Simulation summary

- (101) surface of α-cristobalite SiO2 with 4.9 Q³ silanols per nm², reaction O-SiCl3* + H2O + pyridine → O-SiCl2(OH)* + pyridine·HCl (co-reactant's ligand exchange; following O-H* + SiCl4 → O-SiCl3* + HCl; the grafted Si is bonded to one O of the surface), 1.63 nm² cell: r2SCAN+rVV10 (remark: this method missed its lab check on barriers; a higher saddle may lie on the way; the saddle covers only a later part of the step) energy barrier relative to the adsorbed reactants 0.14 eV, transition-state energy relative to the separated reactants -1.59 eV, overall Ea (max. rise from any state to a later state, incl. desorption) 1.50 eV
- amorphous InGaZnO4 capped with amorphous HfO2, model's only O atom bonded to two Hf and two In in the amorphous HfO2 in a stack: PBEsol on HSE06 geometries (remark: atoms' shifts narrowly missed their lab check; one small model of the interface) O 1s initial-state CLS with respect to the average line position in the a-HfO2 interior 0.68 eV